Calculated properties

We ran r2SCAN meta-GGA on Al₂GaIn₃N₆ (No. 156) (+2.4% biaxial strain in the (0001) plane, other dimensions held) (remark: without LO-TO splitting) and found that its maximum zone-center phonon frequency (no LO-TO splitting) is 771 cm⁻¹.
When LaZn2Ga3 (P6/mmm) is calculated with MACE-MPA-0 (machine-learned potential) (remark: without LO-TO splitting), the maximum zone-center phonon frequency (no LO-TO splitting) is 216 cm⁻¹.
When Na₂RbSe₄Ta (No. 121) is calculated with r2SCAN meta-GGA, the unit-cell parameter a is 7.555 Å, the cell length c is 8.938 Å, the density is 4.090 g cm⁻³, the average distance from each atom to its closest neighbor is 2.678 Å and the mean bond length at the Na site for 4-fold coordination is 2.894 Å.
When BaHf₂O₆Sr (No. 146) (at 5 GPa) is calculated with DFT (PBEsol), the volume is 14.5 Å^3/atom.
We ran HSE06 hybrid DFT on cubic CaCl₃Rb and found that its volume is 31.5 Å^3/atom.
When B₇NP₆ (No. 146) is calculated with GFN1-xTB (tight binding), the calculated min. direct gap is 3.255 eV.
When Na₂NbO₄Tl (No. 121) (-3% biaxial strain in the (001) plane) is calculated with AM05, the strain energy is 2.438 meV per atom and the mean in-plane normal stress in the tension-positive convention is -0.721 GPa.
When ZnZr₃ (No. 221) is calculated with r2SCAN meta-GGA, the formation enthalpy is -0.13 eV per atom.
When Ag₂BiGaO₄ (No. 164) is calculated with MS-B86bl, the conduction-band effective mass is 0.36 mₑ.
We ran DFT (PBEsol) on Sc3Al2AgSe8 (R3m) (remark: without LO-TO splitting) and found that its maximum zone-center phonon frequency (no LO-TO splitting) is 333 cm⁻¹.
When Br₂Li₄O (No. 139) is calculated with DFT (PBEsol), the minimum optical phonon frequency ω_min at the Γ point (imaginary modes negative) is 88.53 cm⁻¹, the ε∞ (isotropic average) is 3.581, the isotropically averaged refractive index n(λ → ∞) is 1.892 and the ne − no is 0.001.
We ran r2SCAN meta-GGA on Cu₃TaZn₂ (No. 123) and found that its volume is 13.2 Å^3/atom.
We ran DFT-LDA on Ti5AgAl4 (P4/mmm) and found that its volume is 15.4 Å^3/atom.
When AgAuNi₁₀ (No. 12) is calculated with DFT-LDA, the total magnetic moment per atom is 0.44 μB per atom.
When Al₂HgInZn₂ (No. 99) is calculated with HSEsol+SOC, the calculated energy band gap is 0.00 eV.
Experiment gives unstrained O2Sn (tetragonal, P42/mnm) a band gap of 3.6 eV. We ran TASK on cassiterite (O₂Sn) (+2% biaxial strain in the (100) plane) and found that its calculated min. direct gap is 2.547 eV.